First-principles data

[PBEsol] Al3 Ga4 N7 (space group R3m): electron effective mass m* = 0.22 m0
[PBE+D3(BJ)] ordered In₀.₇₅Ga₀.₂₅Se (space group P3m1), +1.2% uniaxial strain along [1-100]: mean ε_trans = -0.297 %
[LDA] Ca1 Nb2 O6 Sr1 (space group P4/mmm) (remark: doubtful: it includes the strain energy of another functional's geometry): enthalpy of formation = -3.22 eV atom⁻¹
[r²SCAN] Ge5 Si7 (space group Cm): hole effective mass (harmonic mean over directions) = 0.186 m0